When ordered AlP$_{0.25}$As$_{0.75}$ (R3m) is calculated with MACE-MPA-0 (machine-learned potential), the bulk modulus K is 87 GPa.

When ordered Ga$_{0.5}$Sc$_{0.25}$In$_{0.25}$N (P2/m) is calculated with r2SCAN, the effective mass of electrons is 0.26 m_e.

When ordered ZnSn$_{0.5}$Ge$_{0.5}$O$_3$ (R3) (+0.75% (0001) biaxial strain) is calculated with PBE, the V/N is 11.2 Å³ per atom.

When Si$_4$C$_3$Ge (R3m) is calculated with rev-vdW-DF2, the density of states N(E) averaged over approximately E$_F$ ± 0.2 eV is 0.245 states/eV per atom.